Computed values

| formula | symmetry | case | method | remark | result |
|---|---|---|---|---|---|
| a rearranged form of fluorinated monoclinic ZrO2(-111), with F, after adsorbing 0.8 HF per nm² | - | 1.33 nm² cell | RPBE//r2SCAN+rVV10 | a rebuilt layer, which a real surface needn't reach | shift of the vacuum level from the unmodified surface, relative to the potential deep in the slab 0.04 eV |
| barium-doped HfO2 in the polar Pca2_1 phase, Ba on 6.25% of cation sites with compensating V_O on 3.12% of O sites | - | (001) film, +2% biaxial strain, Hf30Ba2O62 SQS cell, single domain, axis 1 = long axis, axis 3 ∥ P (fluorite reference) | r2SCAN meta-GGA | not checked against measurements | elastic stiffness constant C11 156 GPa; elastic stiffness constant C22 293 GPa; elastic stiffness constant C33 313 GPa; elastic stiffness constant C23 80 GPa; elastic stiffness constant C13 35 GPa; elastic stiffness constant C12 25 GPa |
| β-Si3N4(0001) with mixed NH2 (6.0 per nm²) and NH (6.0 per nm²) termination | - | reaction N-H* + MgCp2 → N-Mg(C5H5)* + CpH (first ligand exchange), 1.50 nm² surface cell | r2SCAN+rVV10 | not checked against measurements | precursor-state adsorption energy before reaction (negative = bound) -0.73 eV; reaction energy with both reactants and products at infinite separation 0.19 eV; best-site reaction energy including product desorption, from separated reactants to separated products (best of the sites found) -0.21 eV; reaction energy excluding product desorption (separated reactants to adsorbed products) 0.42 eV |
| Ru(0001), with a quarter layer of O in hcp hollows (2×2) | - | Cl atom (in BCl2; bonded to B) of reacted BCl3 (split into BCl2 (on O and Ru) and Cl (on Ru)), coverage 0.99 per nm² | r2SCAN ΔSCF on r2SCAN+rVV10 geometries | its lab check passed, but had no case like this; other products may be lower | binding energy E_b of the chlorine 2p3/2 level with respect to the Fermi energy after calibration to one experimental line 199.62 eV |
| free-standing (112) slab of tetragonal (P42/nmc) Hf0.5Zr0.5O2 with 8 cation layers | - | Miller indices referred to a 3.6 × 3.6 × 5.2 Å cell, alternating Hf and Zr planes, 1 O each replaced by 2 Cl per surface per 37 Å² cell | r2SCAN+rVV10 | not checked against measurements; the film left that phase as it relaxed, and what it became depends on the search; the k-mesh can miss a band edge | ionisation potential averaged over the two faces 8.38 eV; E_ea averaged over the two sides 4.33 eV; calculated VBM–CBM gap (counting any surface states) 4.05 eV |
| bare bixbyite Y2O3(111) | - | ligand transfer O* + Hacac → O-H* + acac*, which hands acac to a top Y atom (originally bonded to 5 O), 1.94 nm² cell | rev-vdW-DF2//r2SCAN+rVV10 | not checked against measurements | adsorption energy of the unreacted molecule (negative = exothermic) -1.40 eV; reaction energy from the separated reactants to the product -2.21 eV; reaction energy (from the separated reactants to the product, in the surface's lowest form found) -2.82 eV |
| reaction (Cp)* → cyclo[CCHCHCHCH]* + H* on Si-terminated MnP-type RhSi(011) (axes b < a < c) | - | - | rev-vdW-DF2 | the barrier may be too low, as DFT didn't follow the whole path | TS C···H distance (bond cleavage) 1.78 Å; imaginary frequency of the transition state (magnitude, rigid slab) 545 cm⁻¹; Bader charge on the adsorbate in the transition state (net) -0.59 e; zero-point energy contribution to the forward activation barrier -0.16 eV |
| otherwise clean 2×1 surface of fully strained Si0.5Ge0.5(001) on Si, in-plane strain −2.0% | - | reaction BH* → B* + H* (decomposition of an adsorbed fragment; the group's H moves to a surface Si atom that is two bonds from its site) bridging the two atoms of one dimer (Si and Si), 2.36 nm² surface cell | r2SCAN+rVV10 | this method missed its lab check on barriers; one random arrangement of the alloy | E_a 1.64 eV; E_a,rev 1.04 eV |
| gas-phase reaction Ti(MeCp)H3 → Ti(MeCp)H2 + H | - | - | CCSD(T)//PBE0-D3(BJ) | not checked against measurements | BDE_298 248.3 kJ/mol |
| the reaction Si2H6* → SiH3SiH2* + H* on Mo(110) precovered with 10.7 Si per nm² | - | 1.12 nm² cell | harmonic transition-state theory on r2SCAN+rVV10//rev-vdW-DF2 | the same calculation in rev-vdW-DF2 missed its lab check on clean surfaces' barriers | log10 k_f(200 °C) in s⁻¹ 11.3; log10 k_f(300 °C) in s⁻¹ 11.4; log10 k_f(400 °C) in s⁻¹ 11.5; log10 of the reverse rate coefficient in s⁻¹ per surface site at 300 °C, for unit coverages of the reacting species 0.4; log10 of the reaction probability per gas-surface collision at 300 °C -0.6 |
| NiLuB4 | Pbam, #55 | r2SCAN-optimized geometry with lattice parameters c < a < b | PBEsol + Boltzmann transport with a constant mean free path | not checked against measurements | orbital magnetoresistance with the field perpendicular to the current (three-axis average, field × mean free path = 100 T nm) 2.1 %; orbital magnetoresistance with the field perpendicular to the current (three-axis average, field × mean free path = 1000 T nm) 56 %; longitudinal orbital magnetoresistance Δρ/ρ at Bℓ = 100 T nm, averaged over three axes 1.2 %; longitudinal orbital magnetoresistance Δρ/ρ at Bℓ = 1000 T nm, averaged over three axes 22 % |
| aqueous cleavage of the Si-H bond of Si-H at a corner of a ten-atom cage cut from silicon and capped with H, as on a (111) face (a cluster model of silicon) by F⁻ | - | associative attack at 1 molar etchant, with 3 more water molecules included explicitly | PBE0-D3(BJ)/SMD//B3LYP-D4 | this method missed its lab check | overall free-energy barrier ΔG‡ (25 °C, largest climb from the reactants or any earlier minimum) 139.3 kJ/mol; per-bond log10 TST rate (rate in s⁻¹) for 1 M etchant at T = 25 °C -11.6 |